First-principles data

a-GaZnO (Ga:Zn = 1:1), O atom (bonded to 2 Ga and 1 Zn; 3.72 Å from the defect) at an O vacancy (charge +2; the missing O was bonded to 3 Ga; nearest metals Ga at 1.8 Å, Ga at 1.8 Å, Ga at 2.3 Å, Zn at 3.3 Å and Zn at 3.4 Å) by r2SCAN meta-GGA (remark: not checked against measurements; a learned potential made the glass; includes a lasting rearrangement of the glass; without the cell's charged background, about 0.2 eV higher per unit of positive charge; with the core hole its sign may differ) → initial-state O 1s binding energy relative to the average for oxygen in the defect-free film -0.18 eV, change in the atom's initial-state O 1s binding energy on introducing the defect -0.05 eV